First-principles data

ordered Cs0.5Rb0.5 (P21/m) by DFT (PBE) → cell volume per atom 79.0 Å3/atom
niobium disilicide (NbSi2) (P3212), neutral H interstitial (H_i), 27-atom supercell by DFT-LDA (remark: doubtful: the average over energy may be far from the value at the Fermi level itself, and can even change the other way) → near-Fermi-level density of states (DOS, window half-width ≈ 0.4 eV) 0.312 states/eV per atom
MgZnO2 (R-3m), (10-10) surface, 5.3 Å film by MACE-MPA-0 (machine-learned potential) → specific surface energy 1.47 J/m^2
Ba2Ag4HfZrO8 (P-1) by MACE-MPA-0 (machine-learned potential) → Voigt–Reuss–Hill shear modulus 26.83 GPa, VRH Young's modulus 72.47 GPa, ω_max(Γ) of the simulation cell 604.2 cm^-1, E_mix (ref. BaAg2HfO4 and BaAg2ZrO4, both C2/m) -0.515 meV per atom, Poisson's ratio from the Hill-averaged bulk and shear moduli 0.350, polycrystalline P-wave velocity 4.365 km/s
CsCrAs2Te7 (C2) by DFT (PBE) → average distance from As to its 4 nearest neighbors 2.722 Å
ordered CdSe0.5Te0.5 (R3m), (11-20) slab, film thickness 11.1 Å by MS2 (remark: doubtful: it includes the strain energy of another functional's geometry) → specific surface energy 0.27 J/m^2
MgZn3Sn2Si2O12 (R3) by DFT (PBEsol) → ΔH_f -2.06 eV/atom
V2MoO8 (Cm), 2D sheet, 1-layer by rVV10 (remark: doubtful) → E_vac − E_VBM 8.50 eV
Sb2STe2 (C2/m), (010) slab, film thickness 8.3 Å by DFT (PBE) → E_vac − E_VBM 5.00 eV
In2PSb (P3m1), Ge substituting for Sb, under +0.5% of biaxial strain in the (0001) plane, 1 in 9 by DFT-LDA → substitution energy E_sub 0.45 eV
ordered AlP0.75As0.25 (R3m), Te substitutional on P (Te_P) (site 4 of 6), Te doping level: 16.7% by PBE+D3 (remark: doubtful) → total spin moment m_s of the cell 0.000 μ_B, maximum spin magnetic moment on a single atom 0.000 μ_B
silica (SiO2) (Pna21), (010) slab, film thickness 14.2 Å by DFT (PBE) → average nearest-neighbour interatomic distance 1.607 Å, z_max − z_min of the slab's atomic positions 13.29 Å, shortest interatomic distance 1.524 Å
HfZrN2 (P-6m2) by SevenNet-l3i5 (machine-learned potential) → elastic stiffness coefficient c44 118.6 GPa
molybdenum disulfide (MoS2), I substitutional on S (I_S) in a sheet, I doping level: 7.14% by HSE03 (remark: doubtful) → work function 4.70 eV
ordered Ge0.25Si0.75O2 (C2), Al substitutional on Si (Al_Si) (site 1 of 2), 1-in-6 replacement by r2SCAN meta-GGA → substitution energy E_sub 2.68 eV
B4P3N (P-43m) by PET-OMAD-S (machine-learned potential) → ΔH_f -0.35 eV/atom